| Compound | Space group | System | Method | Result |
|---|---|---|---|---|
| (010)-oriented SnSi₃ surface | Fmm2, orthorhombic | 4.8 Å film, hydrogen-capped | GGA-PBEsol | slab thickness between the outermost non-H nuclei 3.502 Å; d_min (non-H atoms only) 2.361 Å |
| Sc₆FeSb₂ | P6̄2m, hexagonal | Ge incorporated on the Sb sublattice (Ge(Sb)), 1 in 6 | PET-OMAD-S (machine-learned potential) | ΔE_sub 0.4 eV |